crystal, space group, case, method, remark, result
monoclinic ZrO2(001) on amorphous SiO2, -, Zr atom (bonded to 5 O at 1.88 to 2.22 Å; 1.3 Å into the monoclinic ZrO2 from the interface) in a stack, r²SCAN ΔSCF on HSE06 geometries, atoms' shifts narrowly missed their lab check; one small model of the interface, Zr 3d core-electron binding energy (CEBE) minus its mean inside the monoclinic ZrO2 -0.11 eV
m-ZrO2, -, "Al incorporated on the Zr sublattice adjacent to an O-site vacancy, charge +1, on the O site with 3 Zr at 2.05 to 2.16 Å, atom: Zr with 6 O at 2.04 to 2.22 Å, 2.3 Å from the defect", r²SCAN ΔSCF, "such values missed their lab check, which had only other elements", Zr 3d core-electron binding energy shift (ΔCEBE) relative to the pristine lattice 0.33 eV; Zr 3d initial-state CLS vs. defect-free bulk 0.33 eV; core-hole screening component of the zirconium 3d XPS chemical shift vs. the defect-free crystal 0.00 eV
layer of (100)-oriented o-Hf0.5Zr0.5O2 with an amorphous SiO2 underlayer, -, Zr atom (bonded to 7 O at 2.06 to 2.39 Å and 1 H at 2.15 Å; bonded to the added H; 6.1 Å into the orthorhombic Hf0.5Zr0.5O2 from the interface) at interstitial H (charge -1; 4.1 Å into the orthorhombic Hf0.5Zr0.5O2 from the interface) in a stack, PBEsol ΔSCF on HSE06 geometries, atoms' shifts narrowly missed their lab check; one small model of the interface; the alloy is an ordered stand-in, XPS binding-energy shift of Zr 3d from the same atom's defect-free value -0.14 eV; Zr 3d initial-state shift referenced to the same atom without the defect 0.00 eV; final-state contribution to the Zr 3d core-level shift relative to the same atom without the defect -0.14 eV
monoclinic ZrO2(010) between TiN(001) electrodes with 5.5 more O per nm², -, Zr atom (bonded to 8 O at 2.00 to 2.63 Å; bonded to the added O; 3.4 Å into the monoclinic ZrO2(010) from the electrode's outer plane) at interstitial O (1.8 Å into the monoclinic ZrO2(010) from the electrode's outer plane) in a stack, PBEsol ΔSCF on r²SCAN geometries, "atoms' shifts narrowly missed their lab check; one small model of the interface; includes a wider rearrangement of the stack; without the defect, a final state screened by an electron from the metal, up to 1 eV under the poorly screened one", XPS binding-energy shift of Zr 3d from the same atom's defect-free value 0.12 eV; Zr 3d initial-state shift referenced to the same atom without the defect 0.03 eV; final-state contribution to the Zr 3d core-level shift relative to the same atom without the defect 0.09 eV
HfZrO4, Pc, "vacancy of O next to a vacancy of O, polar orthorhombic phase, Hf and Zr in alternate (001) planes, charge +2, on the O site with 2 Hf at 2.04 to 2.13 Å and 1 Zr at 2.17 Å and the O site with 2 Hf at 2.12 to 2.24 Å and 2 Zr at 2.15 to 2.26 Å, atom: Zr with 6 O at 2.04 to 2.24 Å, 2.2 Å from the defect", HSE06 ΔSCF on r²SCAN geometries, "such values missed their lab check, which had only other elements", Zr 3d core-electron binding energy shift (ΔCEBE) relative to the pristine lattice -1.08 eV
α-Al2O3, -, "Zr incorporated on the Al sublattice adjacent to a H interstitial defect, charge 0, atom: Zr with 1 H at 1.73 Å and 6 O at 2.02 to 2.19 Å, part of the defect", r²SCAN ΔSCF, "such values missed their lab check, which had only other elements", ΔEB(Zr 3d) relative to Zr_Al (q = +1) -1.84 eV; initial-state Zr 3d binding-energy shift with respect to the Zr_Al defect with charge +1 -1.66 eV; Zr 3d XPS shift due to final-state effects (referenced to zirconium substituting for aluminum in the +1 charge state) -0.18 eV
a-ZrO2 on a-Al2O3, -, Zr atom (bonded to 6 O at 2.00 to 2.30 Å; 2.5 Å from the defect's centre; 5.0 Å into the amorphous ZrO2 from the interface) at an O vacancy (charge +2; 3.1 Å into the amorphous ZrO2 from the interface) in a stack, r²SCAN ΔSCF on HSE06 geometries, atoms' shifts narrowly missed their lab check; one small model of the interface; includes a wider rearrangement of the stack, XPS binding-energy shift of Zr 3d from the same atom's defect-free value 0.27 eV
"orthorhombic Hf0.5Zr0.5O2 film between (001)-oriented tungsten electrodes, with 6.0 extra oxygen atoms per square nanometer", -, Zr atom (bonded to 7 O at 2.08 to 2.60 Å; 3.4 Å from the defect's centre; 2.9 Å into the orthorhombic Hf0.5Zr0.5O2 from the electrode's outer plane that the polarization points towards) at H on O's site (1.1 Å outside the electrode's outer plane that the polarization points towards) in a stack, PBEsol ΔSCF on r²SCAN geometries, "atoms' shifts narrowly missed their lab check; one small model of the interface; the stack has a lower, rebuilt form; includes a wider rearrangement of the stack; without the defect, a final state screened by an electron from the metal, up to 1 eV under the poorly screened one; a final state screened by an electron from the metal, up to 1 eV under the poorly screened one", XPS binding-energy shift of Zr 3d from the same atom's defect-free value 0.17 eV; Zr 3d initial-state shift referenced to the same atom without the defect 0.30 eV; final-state contribution to the Zr 3d core-level shift relative to the same atom without the defect -0.13 eV
ZrO2 on Si(001) with an interfacial SiO2 layer, -, Zr atom (bonded to 8 O at 2.09 to 2.48 Å; 2.2 Å into the amorphous ZrO2 from the SiO2/ZrO2 interface nearest the channel's upper face) in a stack, PBEsol ΔSCF on HSE06 geometries, atoms' shifts narrowly missed their lab check; one small model of the interface; a final state kept from drawing electrons into an empty level, Zr 3d core-level shift with respect to the mean binding energy in the a-ZrO2 interior 0.32 eV; initial-state contribution to the Zr 3d core-level shift relative to the mean line inside the amorphous ZrO2 0.32 eV; final-state term of ΔEB(Zr 3d) relative to the mean line inside the a-ZrO2 0.00 eV